DFT results

When bulk Ag (Fm-3m) is measured, the band gap is 0 eV (a metal, no gap). the (11-20) hexagonal close-packed Ag surface (4.3 Å thick layer) was studied in BLYP, where its calculated energy band gap equals 0.0 eV.

the (111) cubic Rb2Se surface (9.2 Å thick layer) was studied in r²SCAN+rVV10 (remark: doubtful: it includes the strain energy of another functional's geometry), where its surface energy per unit area equals 0.2 J m-2.

Substitutional tungsten on the titanium site in AlB2-type TiB2 (1/8 substitution) was studied in DFT (PBE), where its density of states N(E) averaged over approximately EF ± 0.4 eV equals 0.210 states/eV per atom.

AgBiMo2O8 (I-4) was studied in rVV10+U, where its volume equals 14 Å3/atom.

Within DFT-LDA, Ta substituting for Nb in NbC (I4/mmm) (under +0.75% of biaxial strain in the (001) plane, 1 in 16) (remark: doubtful: it includes the strain energy of another functional's geometry) is found to have a substitution energy E_sub of -0.1 eV.

alpha-SnO was studied in DFT-LDA, where its density of states N(E) averaged over approximately EF ± 0.4 eV equals 0.054 states/eV per atom.

Within DFT-LDA, MgCdZnTe3 (#186) is found to have an average electron effective mass of 0.09 m_e.

the (110) zinc blende SiGe surface (film thickness: 9.8 Å, termination: H) was studied in DFT-LDA, where its EA equals 3.4 eV.

ScAl2GaO6 (#8) was studied in DFT (PBEsol), where its average electron effective mass equals 0.39 m_e.

Within rSCAN, AlIn2GaP4 (#111) is found to have a directional harmonic mean hole mass ⟨1/mh*⟩⁻¹ of 0.244 m_e.

Measurements on InSn (phase not stated) find a band gap of 0 eV (a metal, no gap). Within r2SCAN meta-GGA, InSn (#221) is found to have a calculated energy band gap of 0.0 eV.

Within PET-OMat-S (machine-learned potential), the (11-20) surface of NaBeAs (P63/mmc) (5.7 Å film) is found to have a surface energy per unit area of 0.8 J m-2.